the Σ9 (771)/(-5-57)[1-10] asymmetric tilt grain boundary in diamond-cubic Si
functional: r2SCAN
remark: a lower structure may exist; may depend on the cell's size
shortest Si-Si distance: 2.28 Å